formula, symmetry, case, functional, remark, result
MgZnSe2, P-4m2, "As on Zn's site, an ordered alloy", DFT-HSE06, -, As–Se nearest-neighbour bond length for charge +2 2.46 Å; off-center displacement of As (charge state +2) 0.00 Å; As–Se nearest-neighbour bond length for charge +1 2.55 Å; off-center displacement of As (charge state +1) 0.02 Å; As–Se nearest-neighbour bond length for charge 0 2.53 Å; off-center displacement of As (charge state 0) 0.68 Å
MgZn7Se8, F-43m, "interstitial As, an ordered alloy", DFT-r2SCAN, the guest may have taken a host atom's site, As–Se nearest-neighbour bond length for charge +3 2.41 Å